Calculated properties

- ordered Sc0.8In0.2N (I4/mmm): PET-OMat-S+D3(BJ) (machine-learned potential) lowest optical phonon at the zone centre (negative if imaginary) 110.1 cm⁻¹
- In2GaAlO6 (P-6m2), neutral O interstitial, 30-atom cell, from the pure elements: PBEsol formation energy 1.8 eV